According to r2SCAN meta-GGA, RbCr3O8 in #12 has a D_calc of 3.28 g cm⁻³, an energy relative to competing phases of -39 meV atom⁻¹ and a crystal binding energy relative to isolated atoms of 4.89 eV per atom. According to r2SCAN meta-GGA, CsV3Pb4Bi in #191 has a D_calc of 8.19 g cm⁻³, a crystal binding energy relative to isolated atoms of 3.15 eV per atom and a density of states at the Fermi energy of 0.461 per eV per atom. According to r2SCAN meta-GGA, ThMgSi in #139 has a D_calc of 6.71 g cm⁻³, a crystal binding energy relative to isolated atoms of 4.65 eV per atom and a density of states at the Fermi energy of 0.33 per eV per atom. According to r2SCAN meta-GGA, CuCrSe2 in P3m1 has a D_calc of 5.93 g cm⁻³, an energy relative to competing phases of 77 meV atom⁻¹ and a crystal binding energy relative to isolated atoms of 3.65 eV per atom. According to r2SCAN meta-GGA, GdCuAl2 in #166 has a D_calc of 6.30 g cm⁻³, an energy relative to competing phases of 9 meV atom⁻¹, a crystal binding energy relative to isolated atoms of 4.26 eV per atom and a density of states at the Fermi energy of 0.36 per eV per atom. According to DFT (PBE), ReOs in #187 has a D_calc of 21.44 g cm⁻³, an energy relative to competing phases of -12 meV atom⁻¹, a crystal binding energy relative to isolated atoms of 8.21 eV per atom and a density of states at the Fermi energy of 0.65 per eV per atom. At the r2SCAN meta-GGA level, NH4(HF)2F in #44 shows a D_calc of 1.50 g cm⁻³, an energy relative to competing phases of 22 meV atom⁻¹ and a crystal binding energy relative to isolated atoms of 3.39 eV per atom. According to r2SCAN meta-GGA, Nd2O2(O2) in #12 has a D_calc of 6.70 g cm⁻³ and an energy relative to competing phases of -59 meV atom⁻¹. According to r2SCAN+rVV10, BaCu2Te2 in #139 has a D_calc of 6.81 g cm⁻³ and a crystal binding energy relative to isolated atoms of 3.92 eV per atom. At the r2SCAN meta-GGA level, Li5CuO4 in #12 shows a D_calc of 2.88 g cm⁻³, an energy relative to competing phases of 10 meV atom⁻¹ and a crystal binding energy relative to isolated atoms of 4.04 eV per atom. According to r2SCAN+rVV10, LiTaN2 in #166 has a D_calc of 8.70 g cm⁻³ and a crystal binding energy relative to isolated atoms of 6.16 eV per atom. At the r2SCAN meta-GGA level, Li2CoW2O8 in P-1 shows a D_calc of 7.00 g cm⁻³, an energy relative to competing phases of -8 meV atom⁻¹ and a crystal binding energy relative to isolated atoms of 5.81 eV per atom. At the r2SCAN meta-GGA level, NdMnCo3B in #191 shows a D_calc of 7.98 g cm⁻³ and a density of states at the Fermi energy of 0.62 per eV per atom. At the r2SCAN+rVV10 level, Gd2OSe2 in #62 shows a D_calc of 7.25 g cm⁻³, an energy relative to competing phases of 7 meV atom⁻¹ and a crystal binding energy relative to isolated atoms of 6.14 eV per atom. According to DFT (PBE), TiH3 in #225 has a D_calc of 3.76 g cm⁻³, a crystal binding energy relative to isolated atoms of 3.18 eV per atom and a density of states at the Fermi energy of 0.47 per eV per atom. According to r2SCAN meta-GGA, HfTiAs in #62 has a D_calc of 9.64 g cm⁻³, a crystal binding energy relative to isolated atoms of 5.63 eV per atom and a density of states at the Fermi energy of 0.694 per eV per atom.